Si₃Ge (P-4m2) at a substitutional Sb doping level of 1.5×10²¹/cm³ (12.5% of Ge positions), neutral dopants arranged periodically in an ordered alloy, fixed undoped r2SCAN cell, without spin-orbit interaction | TASK on r²SCAN geometries (remark: not checked against measurements) | number of conduction-band electrons per donor: 1
beta-Si3N4 [P63/m], C on Si's site next to Mg on Si's site, charge -1, C1 symmetry, local vibrational mode: the 3rd highest of 3 found about its light atoms, mostly of atoms other than the defect's C, in a phonon gap | r²SCAN (remark: further local modes may be missing; may lie within the host's longitudinal optical band) | mode kinetic energy fraction on N at 1.32 Å from the defect's C: 0.33 | mode kinetic energy fraction on N at 1.40 Å from the defect's C: 0.21 | fraction of the mode's kinetic energy on a nearby Si atom (larger contribution of 2 such atoms): 0.15 | fraction of the mode's kinetic energy on a nearby Si atom (smaller contribution of 2 such atoms): 0.10 | fraction of the mode's kinetic energy localized on the defect's C atom: 0.07 | mode KE fraction on one nearby N: 0.02